Simulation summary

Within r2SCAN+rVV10, YTaO₄ (space group I4₁/amd, #141) is found to have a net moment of 0.00 μB per atom.

Within r2SCAN+rVV10, La3Y2Bi3 (space group P63/mcm) (remark: the magnetic order is undecided) is found to have a net moment of 0.00 μB per atom.

Cr₃IrN (space group Pm3̄m, #221) was studied in DFT-r2SCAN, where its net moment equals 0.34 μB per atom.

LiAgGa (space group P6₃/mmc, #194) was studied in DFT-r2SCAN, where its net moment equals 0.00 μB per atom.

FeIrO₄ (space group P2/c, #13) was studied in r2SCAN+U, where its net moment equals 0.52 μB per atom.

Within DFT-r2SCAN, ScCu3Al2 (space group P63/mmc) is found to have a net moment of 0.00 μB per atom.

Within DFT-r2SCAN, KAg₂AsO₄ (space group I4̄2m, #121) is found to have a net moment of 0.00 μB per atom.

Y₈P₄S₃ (space group C2/m, #12) was studied in DFT-r2SCAN, where its net moment equals 0.00 μB per atom.

Within r2SCAN+U, Gd₂Mo₃O₁₂ (space group C2/c, #15) (remark: the magnetic order is undecided) is found to have a net moment of 0.82 μB per atom.

Within r2SCAN+U+rVV10, Mg₂NiWO₆ (space group R3, #146) is found to have a net moment of 0.00 μB per atom.

Within HSEsol, iridarsenite (IrAs2) (space group P21/c) is found to have a net moment of 0.00 μB per atom.

Fe₈Al (space group R3̄, #148) was studied in DFT-r2SCAN, where its net moment equals 2.24 μB per atom.

Within optB86b-vdW, Pb₃S₂Br₂ (space group C2/m, #12) is found to have a net moment of 0.00 μB per atom.

Within DFT-r2SCAN, Sr₃Pt₃Si (space group C2/m, #12) is found to have a net moment of 0.00 μB per atom.

MgHg₂ZnSe₄ (space group I4̄, #82) was studied in r2SCAN+rVV10, where its net moment equals 0.00 μB per atom.

Zn₂HfO₄ (space group P4₁22, #91) was studied in DFT-HSE06, where its net moment equals 0.00 μB per atom.